Task: estimate the RPBE result for Co on Ir's site in Ir (Fm-3m).
Answer: Co defect site moment along the supercell's total magnetic moment 1.60 μB

Task: estimate the RPBE result for Co on Si's site in TiSi2 (Cmcm) (the 4c Si site whose nearest neighbor is Si at 2.38 Å).
Answer: Co defect site moment along the supercell's total magnetic moment 1.11 μB

Task: estimate the PBEsol result for Co on Al's site in Ni2Al3 (P-3m1) (the 2d Al site).
Answer: Co defect site moment along the supercell's total magnetic moment 1.40 μB

Q: What does RPBE give for a cobalt substitutional on tungsten in Si2 W1 (No. 139) (remark: it's magnetic in only some functionals)?
A: The Co defect site moment along the supercell's total magnetic moment is 0.00 μB.

Q: What does PBEsol give for a cobalt substitutional on silicon in Mo1 Si2 (No. 139)?
A: The Co defect site moment along the supercell's total magnetic moment is 1.44 μB.

Q: What does PBEsol give for a cobalt-on-silicon antisite defect in Co1 Si1 (No. 198)?
A: The Co defect site moment along the supercell's total magnetic moment is 1.59 μB.

Q: What does PBEsol give for a cobalt substitutional on silicon in Si2 Zr1 (No. 63) (Si (4c), 1NN: Si, 2.39 Å) (remark: it's magnetic in only some functionals)?
A: The Co defect site moment along the supercell's total magnetic moment is 0.00 μB.

Q: What does RPBE give for a cobalt substitutional on molybdenum in Mo3 Si1 (No. 223) (remark: it's magnetic in only some functionals)?
A: The Co defect site moment along the supercell's total magnetic moment is 0.00 μB.